Calculated properties

When Mg₂FeIrO₆ [R3] is calculated with r2SCAN+U, the electrons per atom (filled shells, Fe 3d) is 5.7, the band centre from the Fermi level (filled shells, Fe 3d) is -6.72 eV, the electrons per atom (filled shells, Ir 5d) is 6.4, the band centre from the Fermi level (filled shells, Ir 5d) is -4.59 eV, the electrons per atom (filled shells, O 2p) is 5.1 and the band centre from the Fermi level (filled shells, O 2p) is -4.02 eV.
We ran r²SCAN on V₂CoPt [P4/mmm] and found that its electrons per atom (filled shells, V 3d) is 3.9, its band centre from the Fermi level (filled shells, V 3d) is -1.85 eV, its electrons per atom (filled shells, Co 3d) is 7.8, its band centre from the Fermi level (filled shells, Co 3d) is -2.01 eV, its electrons per atom (filled shells, Pt 5d) is 8.8 and its band centre from the Fermi level (filled shells, Pt 5d) is -4.60 eV.
When Al₂MoO₆ [P4₂/mnm] is calculated with r²SCAN, the electrons per atom (filled shells, Al 3p) is 0.6, the band centre from the valence band top (filled shells, Al 3p) is -4.67 eV, the electrons per atom (filled shells, Mo 4d) is 3.3, the band centre from the valence band top (filled shells, Mo 4d) is -5.08 eV, the electrons per atom (filled shells, O 2p) is 5.0 and the band centre from the valence band top (filled shells, O 2p) is -3.23 eV.
When Cd₂OS [Cm] is calculated with r²SCAN, the electrons per atom (filled shells, Cd 4d) is 9.9, the band centre from the valence band top (filled shells, Cd 4d) is -7.28 eV, the electrons per atom (filled shells, O 2p) is 5.3, the band centre from the valence band top (filled shells, O 2p) is -2.27 eV, the electrons per atom (filled shells, S 3p) is 5.2 and the band centre from the valence band top (filled shells, S 3p) is -1.92 eV.
When ZnMnP2O7 [P-1] is calculated with r2SCAN+U, the electrons per atom (filled shells, O 2p) is 5.1 and the band centre from the valence band top (filled shells, O 2p) is -4.28 eV.
When La₄Ru₂Ag [P1] is calculated with r²SCAN, the electrons per atom (filled shells, Ag 4d) is 9.7 and the band centre from the Fermi level (filled shells, Ag 4d) is -5.15 eV.
When C12H10CuN2O6 [Cc] is calculated with r2SCAN+rVV10, the electrons per atom (filled shells, C 2p) is 2.5, the band centre from the valence band top (filled shells, C 2p) is -5.52 eV, the electrons per atom (filled shells, O 2p) is 4.6 and the band centre from the valence band top (filled shells, O 2p) is -4.72 eV.
We ran r²SCAN on K4Mg2SnGe [Amm2] and found that its electrons per atom (filled shells, Ge 4s) is 1.8, its band centre from the valence band top (filled shells, Ge 4s) is -7.42 eV, its electrons per atom (filled shells, Ge 4p) is 4.1 and its band centre from the valence band top (filled shells, Ge 4p) is -0.87 eV.